With SCAN+rVV10, we obtain for a (100) slab of ordered Mg₀.₅Hg₀.₅Te in Pmn2₁, #31 (6.9 Å film) (remark: doubtful: it includes the strain energy of another functional's geometry) a specific surface energy of 0.35 J m⁻².

With HSE06, we obtain for a Pb substitutional on Rh in Ca₂Rh in Fm-3m, #225 (1 in 16) an energy of substitution of -0.81 eV.

With HSE06, we obtain for CsRbSe in P4/nmm, #129 a theoretical bandgap energy of 2.66 eV.

With PBEsol, we obtain for ZnHgGe2P2As2 in P1 a mean separation ⟨d⟩ between mercury and its 4 closest neighbors of 2.559 Å.

With AM05, we obtain for a (010) slab of Br₄I₂Rb₂Ti in C2/m, #12 (3.7 Å film) (remark: doubtful: it includes the strain energy of another functional's geometry) a specific surface energy of 0.09 J m⁻².

Calculations on a Zn substitutional on Al (site 1 of 3) in Al₅W in P6₃22, #182 (1 in 40) with SG4 (remark: doubtful: it includes the strain energy of another functional's geometry) yield an energy of substitution of 0.51 eV.

Calculations on TiNbAlN in P-6m2 with LDA yield a DOS within ~0.4 eV of EF of 0.460 states/eV per atom.

With r2SCAN, we obtain for a neutral vacancy on the B sublattice (3-fold site) in B₄NbTi₂ in Immm, #71 (35-atom cell) an average nearest-neighbor outward relaxation at the defect site of 0.086 Å and a maximum host-atom displacement Δr_max of 0.101 Å.

Calculations on the (100) surface of Ti2Se in C2/m (13.7 Å film) with r²SCAN+SOC yield an E_vac − EF of 4.14 eV.

With r²SCAN+rVV10, we obtain for TaPt2S2Se4 in Cm (remark: doubtful: it includes the strain energy of another functional's geometry) an E_f of -0.61 eV atom⁻¹.

With r2SCAN, we obtain for a neutral Sr vacancy (10-fold site) in SrRuO3 in C2221 (40-atom cell) an average nearest-neighbor outward relaxation at the defect site of 0.061 Å and a maximum host-atom displacement Δr_max of 0.252 Å.

With MACE-MPA-0 (machine-learned potential), we obtain for K2PdHg2Cl8 in C2/m an E_f of -1.14 eV atom⁻¹.

With HSE06, we obtain for a (010) slab of ordered Sc₀.₅In₀.₅N in Pmc2₁, #26 (12.2 Å film) a mean nearest-neighbour distance of 2.074 Å, a film thickness (nucleus to nucleus) of 9.989 Å and a shortest interatomic distance of 2.023 Å.

With LDA, we obtain for a (110) slab of pyrite-type GeN₂ in Pa-3, #205 (8.3 Å film) a theoretical bandgap energy of 0.00 eV.

Calculations on GaPtSc in P31m, #157 with HSE06 yield a DOS within ~0.4 eV of EF of 0.464 states/eV per atom.

Calculations on CuGe₂LaNi in P4/nmm, #129 with HSE06 yield a DOS within ~0.2 eV of EF of 0.316 states/eV per atom.